CuBr (space group No. 194) by HSE06+D3 → magnetic moment 0.0 μB per atom
Mo2InCuO8 (space group No. 148) by DFT (r2SCAN) → calculated least direct gap 2.63 eV
PbHgF4 (space group R-3m) by DFT (r2SCAN) → shear modulus 18 GPa, Young's modulus 52 GPa
Ti2NiCu (space group P21/m) by DFT (PBE) → bulk modulus 126 GPa
tetragonal Mn2MgO4, gap: HSE06, wavelength: 589, thickness: 500 by an independent-particle absorption spectrum (r2SCAN+U, shifted to HSE06's gap) → Abbe number 19.9
PtSrBaH6 (space group No. 41), start: r²SCAN by GW (G0W0@r2SCAN) → calculated band gap 2.6 eV
ZrCuCsSe3 (space group No. 63) by hybrid DFT (HSE06) → calculated least direct gap 1.00 eV
B1 ZrC by DFT (PBE) → density 6.57 g/cm³, energy above competing phases -49 meV/atom, cohesive energy 7.89 eV/atom, states at Fermi level 0.15 per eV per atom; vs experiment: density = 6.66 g/cm³ (face-centred cubic, theoretical (full) density), cohesive energy = 7.86 eV per atom (NaCl-type)